Calculated properties

the RPA on the spins' coupling (on r2SCAN+U's orbitals) run on Ni2Cr2Ge2O9 (space group P-3c1) finished: E_AFM − EFM (RPA) = -46 meV per magnetic atom